First-principles data

r²SCAN+U predicts that BaCaCoF6 (P-31c) has a net magnetic moment μ of 0.3 μB per atom.